When HoHSe [P-6m2] is calculated with HSE06 (remark: 4f levels left out), the theoretical Eg^dir is 2.73 eV.
When Ba3ScAl2O8 [C2/m] is calculated with r2SCAN, the ratio of bulk modulus to shear modulus is 1.74, the compressional wave velocity is 6.03 km/s, the S-wave velocity VS is 3.44 km/s, the average sound velocity is 3.82 km/s, the Debye temperature θD is 461 K and the κ_min is 1.2 W m⁻¹ K⁻¹.